First-principles data

We ran r²SCAN on Ni2GeSi [Pmn21] and found that its resistivity rise at 300 K is 0.37 % per K, its resistivity at 77 K is 1.5 μΩ cm, its resistivity of 8nm wire along best of three axes at 300 K is 19 μΩ cm, its current weighted mean free path at 300 K is 12 nm, its Drude lifetime at 300 K is 16 fs and its electronic thermal conductivity by Wiedemann Franz at 300 K is 68 W/(m K). We ran PBEsol + spin-orbit coupling on Ni2MgSb [Fm-3m, cubic] and found that its resistivity rise at 300 K is 0.34 % per K, its resistivity at 77 K is 4.2 μΩ cm, its resistivity of 8nm wire along best of three axes at 300 K is 37 μΩ cm, its current weighted mean free path at 300 K is 6.6 nm, its Drude lifetime at 300 K is 7.8 fs and its electronic thermal conductivity by Wiedemann Franz at 300 K is 37 W/(m K).